Simulation summary

## Mo in #229, step along the [01-1] direction, of the type produced by an offcut toward (111), on the (211)-oriented surface, non-reconstructed (433) vicinal slab, 1 ML step height, 6.3 Å terrace width
LDA on rescaled PBEsol geometries results
remark: such dipoles came out smaller than the few measured ones
step dipole moment per repeat unit (positive when it reduces the work function): 0.121 D

## Ru in #194, step edge parallel to [0001] between (10-10) terraces, (6-1-50) vicinal slab, no reconstruction, step height 1 layer, terrace width 14.8 Å, short first interlayer spacing on the terrace, lowest-energy step-edge termination (PBEsol), minimum coordination number 7 at Ru
PBEsol results
remark: such dipoles came out smaller than the few measured ones
step dipole moment per repeat unit (positive when it reduces the work function): 0.228 D

## intermetallic NiAl in #221, step edge parallel to [1-10] between (110) terraces, one-layer step without reconstruction, taken from a (5 5 -1) vicinal with 14.3 Å terraces, most stable PBEsol edge at the centre of the chemical potential window, lowest coordination at Al (CN 7), 0.5 more Al per period along the step than bulk and terraces account for
RPBE on rescaled PBEsol geometries results
remark: such dipoles came out smaller than the few measured ones
step dipole moment per repeat unit (positive when it reduces the work function): 0.176 D

## Cu in #225, step edge parallel to [001] between (110) terraces, non-reconstructed (320) vicinal slab, 1 ML step height, 6.3 Å terrace width
PBEsol results
remark: rough, as it depends on the slab's thickness; such dipoles came out smaller than the few measured ones
step dipole moment per repeat unit (positive when it reduces the work function): 0.033 D

## nickel silicide NiSi2, densely packed step exposing a triangular microfacet (step B) on the (111) facet, fluorite structure, unreconstructed, terrace ending in a whole Si-Ni-Si layer, one layer high, from the vicinal (221) surface with terraces 11.0 Å wide, third lowest-energy edge termination in PBEsol at midway chemical potentials, whose least coordinated atom is Si with 4 neighbours, with 1 more Si atom per period than the crystal and its terraces would have
RPBE on rescaled PBEsol geometries results
remark: such dipoles came out smaller than the few measured ones
step dipole moment per repeat unit (positive when it reduces the work function): -0.302 D

## cobalt silicide CoSi2, densely packed step exposing a triangular microfacet (step B) on the (111) facet, unreconstructed fluorite lattice, single-height step modelled by a stepped (331) surface, terraces 7.6 Å across capped by a whole Si-Co-Si triple layer, third most favourable edge in PBEsol with chemical potentials halfway between their limits, 4-coordinate Co as the most undercoordinated atom, 1 Si atom missing per repeat compared with the bulk and terraces
RPBE on rescaled PBEsol geometries results
remark: such dipoles came out smaller than the few measured ones
step dipole moment per repeat unit (positive when it reduces the work function): 0.476 D

## intermetallic RuAl in #221, step edge parallel to [001] between (110) terraces, one-layer step without reconstruction, taken from a (210) vicinal with 6.3 Å terraces, most stable PBEsol edge at the centre of the chemical potential window, lowest coordination at Al (CN 8), 0.5 more Al per period along the step than bulk and terraces account for
LDA on rescaled PBEsol geometries results
remark: such dipoles came out smaller than the few measured ones
step dipole moment per repeat unit (positive when it reduces the work function): 0.246 D

## MoSi2, step along [3-31] on the (110) surface, C11b structure, unreconstructed, one layer high, from the vicinal (3 2 -3) surface with terraces 5.6 Å wide
r2SCAN+rVV10 on rescaled PBEsol geometries results
remark: such dipoles came out smaller than the few measured ones
step dipole moment per repeat unit (positive when it reduces the work function): -0.130 D